Sn2Zn3Pt3 (space group Pm, monoclinic), +1.6% uniaxial strain along [010], other dimensions held by SevenNet-0 (machine-learned potential) → energy relative to the unstrained cell 1.654 meV/atom, uniaxial stress, positive in tension 1.713 GPa
ZnMg3S3Se (space group Pmm2, orthorhombic), -2% biaxial strain in the (001) plane by WC → energy relative to the unstrained cell 3.124 meV/atom, mean in-plane stress, positive in tension -1.129 GPa
WTaSi4 (space group Cmmm, orthorhombic) by r²SCAN → volume 13.9 Å³ per atom
TaScMg2 (space group Pmm2, orthorhombic), +2.4% biaxial strain in the (001) plane by PBEsol → volume 20.7 Å³ per atom
ordered Zr0.5Ti0.5Se2 (space group P2/m, monoclinic), -1.5% biaxial strain in the (100) plane by LDA → computed band gap 0.00 eV
ordered AlP0.5As0.5 (space group R3m, rhombohedral) by LDA → hole mass (harmonic mean over directions) 0.261 m_e
RhIr (space group Pmmm, orthorhombic), -1% uniaxial strain along [001] by PET-MAD-S 1.6 (machine-learned potential) → energy relative to the unstrained cell 2.052 meV/atom, uniaxial stress, positive in tension -4.720 GPa
CdSrAsBr (space group Pmm2, orthorhombic) by PBEsol → volume 29.7 Å³ per atom